At the DFT (r2SCAN) level, HfZrTi2N4 [Cm] (1/1 superlattice) shows an average DOS within approximately ±0.4 eV of the Fermi level of 0.389 states/eV per atom.
According to LAK, LiMg [P-3m1] (2/2 superlattice) has an average DOS within approximately ±0.4 eV of the Fermi level of 0.411 states/eV per atom.
At the DFT (LDA) level, CrFeCN [P3m1] (1/1 superlattice) shows an average DOS within approximately ±0.4 eV of the Fermi level of 0.821 states/eV per atom, a spin polarization near EF of -10.59 % and a maximum local spin moment of 1.188 μB.
At the DFT (PBEsol) level, Ru2SiP [Pmc2_1] shows an average DOS within approximately ±0.4 eV of the Fermi level of 0.409 states/eV per atom.
At the DFT (r2SCAN) level, Ba2TaSnO6 [P4/mmm] shows an average DOS within approximately ±0.4 eV of the Fermi level of 0.152 states/eV per atom.
According to DFT (LDA), CoNiSi4 [P4/nmm] (2/2 superlattice) has an average DOS within approximately ±0.4 eV of the Fermi level of 0.194 states/eV per atom.
According to PBE+D3(BJ), NbWSe2S2 [P-6m2] (2 + 2 superlattice) (remark: doubtful) has an average DOS within approximately ±0.4 eV of the Fermi level of 0.417 states/eV per atom.
According to DFT (PBEsol), Ti2NbVSi3Pd [Pmmm] (2/2 superlattice) has an average DOS within approximately ±0.4 eV of the Fermi level of 0.679 states/eV per atom.
At the DFT (PBE) level, Zr2MoWN4 [P-6m2] (2 + 2 superlattice) shows an average DOS within approximately ±0.4 eV of the Fermi level of 0.428 states/eV per atom.
According to DFT (r2SCAN), MnCo3 [Pm-3m] (remark: doubtful) has an average DOS within approximately ±0.4 eV of the Fermi level of 1.743 states/eV per atom.
According to PW91, Fe2CoNiB4 [Pmm2] (1/1 superlattice) (remark: doubtful: the average over energy may be far from the value at the Fermi level itself, and can even change the other way) has an average DOS within approximately ±0.4 eV of the Fermi level of 0.490 states/eV per atom and a spin polarization near EF of -8.35 %.
At the rSCAN level, LuScPBi [P2/m] (1/1 superlattice) shows an average DOS within approximately ±0.4 eV of the Fermi level of 0.368 states/eV per atom.